{"formula": "a-SiO2 slab with 4.1 surface OH per nm²", "case": "reaction O-H* + Hf(OtBu)4 → O-Hf(OtBu)3* + tBuOH (Hf(OtBu)4 = tetrakis(tert-butoxo)hafnium) at a full inhibitor layer of acetic acid (bound by AcOH + OH* → C2H3O2* + H2O; 3.4 per nm²), less one molecule per cell,, 1.45 nm² surface unit cell", "xc": "HSE06-D3(BJ)//r2SCAN+rVV10", "remark": "not checked against measurements; an unconfirmed saddle; one patch of a glass that a learned potential made; the slab has a lower form", "transition-state energy relative to the separated reactants [eV]": -0.72, "transition-state energy relative to the adsorbed state [eV]": 0.37}
{"formula": "hydroxylated monoclinic ZrO2(-111), with 4.5 bridging OH per nm²", "case": "reaction Zr(NMe2)4 → Zr(NMe2)3* + NMe2* (Zr(NMe2)4 = tetrakis(dimethylamido)zirconium) at a full inhibitor layer of (dimethylamino)trimethylsilane (bound by SiMe3(NMe2) + H* → SiC3H9* + C2H7N; 3.0 per nm²), less one molecule per cell,, 1.33 nm² cell", "xc": "optB88-vdW//r2SCAN+rVV10", "remark": "not checked against measurements; from a constrained structure, not a true saddle; other bonds change too", "transition-state energy relative to the separated reactants [eV]": -0.43, "transition-state energy relative to the adsorbed state [eV]": 0.80, "change in transition-state energy on inhibition, inhibited minus uninhibited, most favourable site on each surface [eV]": 1.01}
{"formula": "bare ruthenium(0001)", "case": "reaction [C4H7O]* + Ru(tmm)(CO)3 → [C4H7O]Ru(tmm)(CO)2* + CO (Ru(tmm)(CO)3 = tricarbonyl(trimethylenemethane)ruthenium) at a full inhibitor layer of butanal (bound by butanal → C4H7O* + ½ H2; 3.8 per nm²), less one molecule per cell,, 1.57 nm² surface unit cell", "xc": "optB88-vdW//r2SCAN+rVV10", "remark": "not checked against measurements; from a constrained structure, not a true saddle", "transition-state energy relative to the separated reactants [eV]": -0.45}
{"formula": "a-Al2O3 slab with 7.2 surface OH per nm²", "case": "reaction Mo(CO)6 → Mo(CO)5* + CO at a full inhibitor layer of isopropanol (bound by iPrOH + OH* → C3H7O* + H2O; 3.6 per nm²), less one molecule per cell,, 1.11 nm² surface unit cell", "xc": "rev-vdW-DF2//r2SCAN+rVV10", "remark": "not checked against measurements; one patch of a glass that a learned potential made; the slab has a lower form", "transition-state energy relative to the separated reactants [eV]": 1.17, "transition-state energy relative to the adsorbed state [eV]": 1.66, "ΔE_rxn (separated reactants → adsorbed products) [eV]": 0.80, "E(separated products) − E(separated reactants) [eV]": 0.85}
{"formula": "amorphous HfO2 with 6.7 OH per nm²", "case": "reaction HfCl4 → HfCl3* + Cl* at a full inhibitor layer of butylamine (bound by BuNH2 + OH* → C4H10N* + H2O; 4.2 per nm²), less one molecule per cell,, 1.19 nm² cell", "xc": "r2SCAN+rVV10", "remark": "not checked against measurements; an unconfirmed saddle; one patch of a glass that a learned potential made", "transition-state energy relative to the separated reactants [eV]": -1.84, "transition-state energy relative to the adsorbed state [eV]": 0.18, "change in transition-state energy on inhibition, inhibited minus uninhibited, most favourable site on each surface [eV]": 0.43}
{"formula": "a-Si3N4 with an areal density of 4.3 per nm² for NH2 and 4.3 per nm² for NH", "case": "reaction [C4H10N]H* + Hf(NMe2)4 → [C4H10N]Hf(NMe2)3* + HNMe2 (Hf(NMe2)4 = tetrakis(dimethylamido)hafnium) at a full inhibitor layer of butylamine (bound by BuNH2 → C4H11N*; 1.7 per nm²), 1.16 nm² surface unit cell", "xc": "rev-vdW-DF2//r2SCAN+rVV10", "remark": "not checked against measurements; an unconfirmed saddle; its edge-sharing tetrahedra may be unusually reactive; one patch of a glass that a learned potential made; other bonds change too; the slab has a lower form", "transition-state energy relative to the separated reactants [eV]": -0.19, "transition-state energy relative to the adsorbed state [eV]": 0.72}
{"formula": "bare Cu(111)", "case": "reaction Ru(chd)(CO)3 → Ru(CO)3* + chd* (Ru(chd)(CO)3 = tricarbonyl(1,3-cyclohexadiene)ruthenium), 0.88 nm² cell", "xc": "r2SCAN+rVV10", "remark": "this method missed its lab check on barriers; a lower path may exist; crowded by its periodic images", "transition-state energy relative to the separated reactants [eV]": -1.08, "largest barrier from a minimum on the path itself [eV]": 0.36}
{"formula": "clean TiN(100)", "case": "reaction [C4H9O3P]H* + MoOCl4 → [C4H9O3P]MoOCl3* + HCl at a full inhibitor layer of butylphosphonic acid (bound by BuPO3H2 → PC4H10O3* + ½ H2; 5.6 per nm²), 1.78 nm² surface unit cell", "xc": "rev-vdW-DF2//r2SCAN+rVV10", "remark": "not checked against measurements; from a constrained structure, not a true saddle; its electronic state is in doubt", "transition-state energy relative to the separated reactants [eV]": 5.29}
{"formula": "bare Co(0001)", "case": "reaction Ru(EtCp)2 → Ru(EtCp)* + EtCp* (Ru(EtCp)2 = bis(ethylcyclopentadienyl)ruthenium) at a full inhibitor layer of acetylacetone (enol) (bound by Hacac → C5H7O2* + ½ H2; 2.7 per nm²), 1.47 nm² cell", "xc": "r2SCAN+rVV10", "remark": "not checked against measurements; from a constrained structure, not a true saddle", "transition-state energy relative to the separated reactants [eV]": 4.67, "transition-state energy relative to the adsorbed state [eV]": 5.44, "change in transition-state energy on inhibition, inhibited minus uninhibited, most favourable site on each surface [eV]": 5.28}
{"formula": "clean (001) surface of C54-TiSi2", "case": "reaction [C4H9O3P]H* + Hf(NMe2)4 → [C4H9O3P]Hf(NMe2)3* + HNMe2 (Hf(NMe2)4 = tetrakis(dimethylamido)hafnium) at a full inhibitor layer of butylphosphonic acid (bound by BuPO3H2 → PC4H10O3* + H*; 3.8 per nm²), less one molecule per cell,, 1.57 nm² surface unit cell", "xc": "r2SCAN+rVV10", "remark": "not checked against measurements; from a constrained structure, not a true saddle; the slab has a lower form; the true top may be higher", "transition-state energy relative to the separated reactants [eV]": -0.60, "transition-state energy relative to the adsorbed state [eV]": 0.31}
{"formula": "amorphous Zn2SiO4", "case": "reaction Zn-O + H2O → Zn-OH + H-O of one molecule with one Zn-O bond, mean over 3 typical bonds", "xc": "r2SCAN on r2SCAN+rVV10 geometries", "remark": "barely checked against measurements; a learned potential made the glass; probably about 0.2 eV too low, to judge by coupled cluster on molecules; the search is unsure in glasses with a metal; many such bonds gave no path; at some sites the attacked bond doesn't fully break; a higher saddle may lie on the way; at some sites a higher saddle may lie on the way; at some sites it includes a lasting rearrangement of the glass", "relative TS energy ΔE_TS (w.r.t. the gas-phase reactant and guest-free glass) [eV]": 1.25}
{"formula": "bare molybdenum(110)", "case": "reaction [C6H5N]H* + AlEt3 → [C6H5N]AlEt2* + C2H6 (AlEt3 = triethylaluminium) at a full inhibitor layer of aniline (bound by aniline → C6H6N* + ½ H2; 2.6 per nm²), 1.54 nm² surface unit cell", "xc": "optB88-vdW//r2SCAN+rVV10", "remark": "not checked against measurements", "transition-state energy relative to the separated reactants [eV]": 0.05, "transition-state energy relative to the adsorbed state [eV]": 1.20, "ΔE_rxn (separated reactants → adsorbed products) [eV]": -1.53, "E(separated products) − E(separated reactants) [eV]": -1.19}